crystal & symmetry & case & theory & remark & result \\
\hline
hexagonal ZnS(0001)A [4H polytype]/CeO2(111) stack & - & - & r2SCAN+rVV10 & - & work of separation (WoS) 1.16 J/m²; shortest interatomic distance across the interface 2.02 Å; interface dipole Δ 0.74 eV \\
Sc7Sn3 & Immm & - & r²SCAN & - & Curie point T_c 428 K; T_MFA 711 K; paramagnetic Curie temperature θ_p 689 K; magnon energy bandwidth 767 meV \\
monoclinic K3CeCd2O6 & C2/m, no. 12 & - & r²SCAN & - & calculated direct gap E_g^dir 0.14 eV \\
monoclinic CaLa3Ir & P21, no. 4 & - & r²SCAN & - & magnitude of C_Q(Ir) 502 MHz; maximum iridium nuclear quadrupole resonance (NQR) frequency 272 MHz \\
K3Bi(10-10)/Te(10-10) interface & - & - & r2SCAN+rVV10 with HSE06 band edges & this method missed its lab check & CBO (K3Bi relative to Te) 0.09 eV \\
monoclinic Cr3Ga4 & C2/m, no. 12 & - & r2SCAN+SOC & - & magnetocrystalline anisotropy energy per unit volume 0.011 MJ/m³; magnetocrystalline anisotropy (MCA) 0.0026 meV per magnetic atom \\
tetragonal Mn2Pd9Ga & P4/mmm, no. 123 & - & r2SCAN+SOC & - & magnetocrystalline anisotropy energy per unit volume 0.20 MJ/m³; magnetocrystalline anisotropy (MCA) 0.11 meV per magnetic atom; anisotropy field 0.78 T; magnetic hardness parameter 0.78; upper bound on (BH)_max 83 kJ/m³ \\
rhombohedral Zn4MnSe5 & R3m, no. 160 & - & r²SCAN & - & one-dimensional r.m.s. amplitude of vibration of zinc atoms at 0 K 0.049 Å; one-dimensional r.m.s. amplitude of vibration of manganese atoms at 0 K 0.051 Å; one-dimensional r.m.s. amplitude of vibration of selenium atoms at 0 K 0.043 Å \\
La5Ni2Bi & I4/mcm & - & r²SCAN & - & magnitude of C_Q(Bi) 26.9 MHz; maximum bismuth nuclear quadrupole resonance (NQR) frequency 4.49 MHz \\
amorphous Fe87B13 & - & - & r²SCAN & a learned potential made the glass & modulus of elasticity 147.380 GPa \\
Ga4GeO8(001)/PbS(100) interface & - & - & r2SCAN+rVV10 with HSE06 band edges & this method missed its lab check & CBO (Ga4GeO8 relative to PbS) -0.47 eV \\
rhombohedral Cs2Ag2Cd & R-3m, no. 166 & - & r2SCAN+rVV10 & - & principal EFG component V_zz at the Cd site 17.3 ×10²¹ V/m²; η of the EFG at Cd 0.00 \\
I4/mmm Ba2HfS4(001) on Pnnm FeSe2(010) & - & - & r2SCAN+rVV10 with HSE06 band edges & - & VBO (Ba2HfS4 relative to FeSe2) -0.36 eV; CBO (Ba2HfS4 relative to FeSe2) -0.29 eV \\
tetragonal Cd3BeS4 & I-42m, no. 121 & - & r²SCAN & - & m* (hole polaron) 1.0 m_e \\
hexagonal MgCrB4 & P6/mmm, no. 191 & - & r²SCAN & - & energy above the ground-state hull 16 meV atom⁻¹ \\
a-Ti0.8Lu0.2O1.9 deposited on GaN & - & - & r²SCAN & a learned potential made the glass & insulator density 4.570 g/cm^3; ε_∞ of the gate dielectric 4.560 \\
orthorhombic Y2CoAuAl4 & Amm2, no. 38 & - & r²SCAN & - & magnitude of C_Q(Au) 204 MHz; maximum gold nuclear quadrupole resonance (NQR) frequency 104 MHz \\
triclinic SrBi6O4(PO4)4 & P-1, no. 2 & Sr antisite on the Bi site (Sr_Bi), site multiplicity 2, Wyckoff letter i, coordinates 0.44, 0.79, 0.08 & DD-RSH-CAM & - & charge-state transition level (-/0) referenced to the VBM 1.35 eV; charge-state transition level (-/0) under the CBM 4.69 eV \\
monoclinic CrVSe3 & P21/m, no. 11 & - & r2SCAN+SOC & - & magnetocrystalline anisotropy energy per unit volume 0.32 MJ/m³; magnetocrystalline anisotropy (MCA) 0.10 meV per magnetic atom \\
tetragonal YZrRuIr & P4mm, no. 99 & iridium-193 Mössbauer spectra & r²SCAN & - & Ir quadrupole splitting -1.45 mm/s; principal EFG component V_zz at the Ir site -9.43 ×10²¹ V/m²; η of the EFG at Ir 0.00 \\
hexagonal Y8AuIn3 & P63mc, no. 186 & - & r²SCAN & - & principal EFG component V_zz at the Au site 15.4 ×10²¹ V/m²; η of the EFG at Au 0.00; magnitude of C_Q(Au) 204 MHz; maximum gold nuclear quadrupole resonance (NQR) frequency 102 MHz \\
TiNiSb & F-43m & - & MS2 & - & net magnetization 0.0 μ_B/atom \\
rhombohedral SrCa2P & R-3m, no. 166 & - & r2SCAN+rVV10 & - & magnitude of C_Q(Ca) 0.799 MHz; maximum calcium nuclear quadrupole resonance (NQR) frequency 0.171 MHz \\
As2TeSe2 & C2/m & F on Te's site & DD-RSH-CAM & - & charge-state transition level (-/+) referenced to the VBM 0.73 eV; charge-state transition level (-/+) under the CBM 0.18 eV \\